Simulation summary

At the DFT-PBEsol level, Zr-alloyed PbTiO3 perovskite with 6 Zr on the Ti sublattice per 8 formula units (one quasi-random cell, stress-free, space group Cc, pseudocubic axes a ≤ b ≤ c) (remark: not checked against measurements; the cell is polar, so this may be a frozen ferroelectric's response; includes local shifts around the defects) shows an ionic polarization from formal charges of 43.0 μC/cm².
According to r2SCAN+rVV10, Gd-substituted BaZrO3 perovskite (2 Gd replacing Ba, 1 Ba vacancy, 8-f.u. cell) (lowest arrangement found, stress-free, space group Pmm2, pseudocubic axes a ≤ b ≤ c) (remark: not checked against measurements; the cell is polar, so this may be a frozen ferroelectric's response; includes local shifts around the defects) has an ionic polarization from formal charges of 18.2 μC/cm².
At the DFT (LDA) level, perovskite CaTiO3 with 1 In for Ti and 1 interstitial H in 8 formula units (lowest arrangement found, stress-free, space group P1, pseudocubic axes a ≤ b ≤ c) (remark: not checked against measurements; the cell is polar, so this may be a frozen ferroelectric's response; includes local shifts around the defects) shows an ionic polarization from formal charges of 8.0 μC/cm².
At the r2SCAN+rVV10 level, perovskite BaTiO3 with 2 K for Ba and 1 O vacancy per 8 formula units (lowest arrangement found, stress-free, space group Cm, pseudocubic axes a ≤ b ≤ c) (remark: not checked against measurements; the cell is polar, so this may be a frozen ferroelectric's response; includes local shifts around the defects) shows an ionic polarization from formal charges of 22.4 μC/cm².
At the DFT-PBEsol level, Pb-alloyed SrTiO3 perovskite with 1 Pb on the Sr sublattice per 8 formula units (stress-free, space group R3, pseudocubic axes a ≤ b ≤ c) (remark: not checked against measurements; the cell is polar, so this may be a frozen ferroelectric's response; omits the quantum motion that keeps real SrTiO3 non-polar; includes local shifts around the defects) shows an ionic polarization from formal charges of 17.8 μC/cm².
At the r2SCAN+rVV10 level, layered perovskite Sr4Ti3O10 (Ruddlesden-Popper) with 1 La in place of Sr and 1 Sc in place of Ti for every 2 formula units (lowest arrangement found, stress-free, space group P1, the ideal Ruddlesden-Popper cell's axes a ≤ b) (remark: not checked against measurements; the Ruddlesden-Popper cell can't hold tilts that may lower it; the cell is polar, so this may be a frozen ferroelectric's response; includes local shifts around the defects) shows an ionic polarization from formal charges of 4.6 μC/cm².
At the DFT (LDA) level, a periodic (110) heterostructure of alternating SrZrO3 and BaZrO3 perovskite layers (1 and 1 cation planes in turn, stress-free, space group P42mc, pseudocubic axes a ≤ b) (remark: not checked against measurements; functionals disagree on whether it's polar; the cell is polar, so this may be a frozen ferroelectric's response) shows an ionic polarization from formal charges of 4.6 μC/cm².
According to r2SCAN+rVV10, Al-doped rutile TiO2 with 2 Al replacing Ti and 1 O vacancy per 8 formula units (lowest arrangement found, (101) film strained 50% of the way to the lattice of RuO2, space group P1, the ideal rutile cell's axes) (remark: not checked against measurements; the film keeps a shear from its dopants' order; undoped rutile TiO2 comes out much too soft; includes local shifts around the defects) has an ionic polarization from formal charges of 12.1 μC/cm².
According to DFT-PBEsol, Ruddlesden-Popper Sr5Ti4O13 with 2 Sr replaced by Ba per 2 formula units (lowest arrangement found, stress-free, space group Cc, the ideal Ruddlesden-Popper cell's axes a ≤ b) (remark: not checked against measurements; functionals disagree on whether it's polar; the cell is polar, so this may be a frozen ferroelectric's response; includes local shifts around the defects) has an ionic polarization from formal charges of 6.8 μC/cm².
At the DFT-PBEsol level, a periodic (001) heterostructure of alternating SrTiO3 and SrZrO3 perovskite layers (1 and 3 cation planes in turn, stress-free, space group Pc, pseudocubic axes a ≤ b) (remark: not checked against measurements; the cell is polar, so this may be a frozen ferroelectric's response; omits the quantum motion that keeps real SrTiO3 non-polar) shows an ionic polarization from formal charges of 7.6 μC/cm².
According to r2SCAN+rVV10, Ga-doped rutile TiO2 with 2 Ga replacing Ti and 1 O vacancy per 8 formula units (lowest arrangement found, (101) film clamped to the lattice of RuO2, space group P1, the ideal rutile cell's axes) (remark: not checked against measurements; for one orientation of the dopants; the film keeps a shear from its dopants' order; undoped rutile TiO2 comes out much too soft; includes local shifts around the defects) has an ionic polarization from formal charges of 10.8 μC/cm².
At the DFT-PBEsol level, perovskite CaTiO3 with 1 Nd for Ca and 1 Al for Ti in 8 formula units (one quasi-random cell, stress-free, space group P1, pseudocubic axes a ≤ b ≤ c) (remark: not checked against measurements; the perovskite cell's tilts and polarity may come from its cation order; the cell is polar, so this may be a frozen ferroelectric's response; includes local shifts around the defects) shows an ionic polarization from formal charges of 4.7 μC/cm².
At the DFT-PBEsol level, perovskite SrZrO3:Na,F (1 Na_Sr + 1 F_O per 8 f.u.) (lowest arrangement found, stress-free, space group Pm, pseudocubic axes a ≤ b ≤ c) (remark: not checked against measurements; the cell is polar, so this may be a frozen ferroelectric's response; includes local shifts around the defects) shows an ionic polarization from formal charges of 3.2 μC/cm².
According to DFT (LDA), MgO:Be (rock salt, 4 Be_Mg in 16 f.u.) (one quasi-random cell, (001) film clamped to the lattice of NbN, space group P1, pseudocubic axes a ≤ b) (remark: not checked against measurements; the rock-salt cell is far from its ideal form; the film keeps a shear from its dopants' order; includes local shifts around the defects) has an ionic polarization from formal charges of 4.8 μC/cm².
According to DFT-PBEsol, Si-alloyed BaZrO3 perovskite with 1 Si on the Zr sublattice per 8 formula units (stress-free, space group P1, pseudocubic axes a ≤ b ≤ c) (remark: not checked against measurements; functionals disagree on how polar it is; the cell is polar, so this may be a frozen ferroelectric's response; its symmetry isn't settled; includes local shifts around the defects) has an ionic polarization from formal charges of 4.7 μC/cm².
According to DFT-PBEsol, perovskite BaTiO3 with 2 K for Ba and 2 Ta for Ti per 8 formula units (one quasi-random cell, stress-free, space group Cm, pseudocubic axes a ≤ b ≤ c) (remark: not checked against measurements; the cell is polar, so this may be a frozen ferroelectric's response; includes local shifts around the defects) has an ionic polarization from formal charges of 18.6 μC/cm².
According to DFT-PBEsol, a perovskite (BaZrO3)_8 cell with 1 O missing and Y occupying 2 of the Zr positions (lowest arrangement found, stress-free, space group Pmm2, pseudocubic axes a ≤ b ≤ c) (remark: not checked against measurements; the cell is polar, so this may be a frozen ferroelectric's response; includes local shifts around the defects) has an ionic polarization from formal charges of 2.5 μC/cm².
At the DFT-PBEsol level, perovskite CaTiO3 with 1 K for Ca and 1 Nb for Ti per 8 formula units (one quasi-random cell, stress-free, space group P1, pseudocubic axes a ≤ b ≤ c) (remark: not checked against measurements; the perovskite cell's tilts and polarity may come from its cation order; the cell is polar, so this may be a frozen ferroelectric's response; includes local shifts around the defects) shows an ionic polarization from formal charges of 14.0 μC/cm².
According to DFT-PBEsol, perovskite SrZrO3 with 1 Zn for Zr and 2 La for Sr in 8 formula units (lowest arrangement found, stress-free, space group P1, pseudocubic axes a ≤ b ≤ c) (remark: not checked against measurements; the cell is polar, so this may be a frozen ferroelectric's response; includes local shifts around the defects) has an ionic polarization from formal charges of 4.8 μC/cm².
At the DFT (LDA) level, Al/Nb-substituted BaTiO3 in the perovskite structure (1 Ti-site Al and 1 Ti-site Nb per 8 f.u.) (lowest arrangement found, stress-free, space group Cm, pseudocubic axes a ≤ b ≤ c) (remark: not checked against measurements; the cell is polar, so this may be a frozen ferroelectric's response; includes local shifts around the defects) shows an ionic polarization from formal charges of 10.0 μC/cm².
According to DFT-PBEsol, the 8-formula-unit rutile TiO2 cell containing 1 Zn in place of Ti and 1 more in interstitial positions (lowest arrangement found, stress-free, space group P1, the ideal rutile cell's axes a ≤ b) (remark: not checked against measurements; functionals give different forms of the rutile cell; functionals disagree on whether it's polar; the cell is polar, so this may be a frozen ferroelectric's response; undoped rutile TiO2 comes out much too soft; includes local shifts around the defects) has an ionic polarization from formal charges of 14.7 μC/cm².